Fe3CoPd8 (P2/m, No. 10)
functional: PET-OMat-S (machine-learned potential)
bulk elastic modulus: 145 GPa

β′-MgAg, (111)-plane biaxial strain: +1.5%, cell clamped out of plane
functional: vdW-DF-C09
remark: without LO-TO splitting
maximum zone-center phonon frequency (no LO-TO splitting): 225 1/cm